When orthorhombic BaTbCuS$_{3}$ in Cmcm is calculated with r2SCAN+rVV10 (remark: 4f moments left out), the net moment is 0.00 μB per atom. We ran r2SCAN+U on orthorhombic NaNi$_{2}$TeO$_{6}$ in C222$_{1}$ and found that its net moment is 0.00 μB per atom. We ran DFT (PBE) on monoclinic Rb$_{2}$GeS$_{3}$ in C2/m and found that its net moment is 0.00 μB per atom. When trigonal Mn$_{3}$Fe in P$\bar{3}$m1 is calculated with DFT (PBE), the net moment is 0.00 μB per atom. We ran HSE06 hybrid DFT on monoclinic Na(O$_{2}$)$_{2}$ in C2/m and found that its net moment is 0.00 μB per atom. When rhombohedral LaAgO$_{2}$ in R$\bar{3}$m is calculated with r2SCAN+rVV10, the net moment is 0.00 μB per atom. When ThTi2N4 in C2/c is calculated with r2SCAN meta-GGA, the net moment is 0.00 μB per atom. We ran DFT (PBE) on CsCl-type DyMg (remark: 4f moments left out) and found that its net moment is 0.00 μB per atom. We ran DFT (PBE) on trigonal Hf$_{2}$SnS$_{6}$ in P$\bar{3}$1m and found that its net moment is 0.00 μB per atom. We ran r2SCAN+U on monoclinic Rb$_{2}$VO$_{3}$ in C2/m and found that its net moment is 0.00 μB per atom. When cubic La$_{6}$MgZr$_{6}$F$_{44}$ in F$\bar{4}$3m is calculated with PBE0, the net moment is 0.00 μB per atom. We ran r2SCAN meta-GGA on hexagonal Sr$_{2}$ZnPN in P6$_{3}$/mmc and found that its net moment is 0.00 μB per atom. When tetragonal BaOs$_{2}$O$_{6}$ in I4$_{1}$22 is calculated with r2SCAN meta-GGA, the net moment is 0.00 μB per atom. When tetragonal Rb$_{2}$AuSn in I$\bar{4}$2m is calculated with DFT (PBE), the net moment is 0.00 μB per atom. We ran r2SCAN meta-GGA on orthorhombic NaMn$_{2}$CuAs$_{2}$ in Amm2 and found that its net moment is 0.00 μB per atom. We ran r2SCAN meta-GGA on hexagonal Re$_{2}$Be$_{4}$C$_{3}$ in P6$_{3}$/mmc and found that its net moment is 0.00 μB per atom.